PBE predicts that Ta1 Te4 Zr1 (space group P-3m1) has a near-Fermi-level density of states (DOS, window half-width ≈ 0.2 eV) of 0.549 states/eV per atom.

RPBE gives MgAlCH (space group P4/mmm) a V/N of 10.3 Å³ per atom.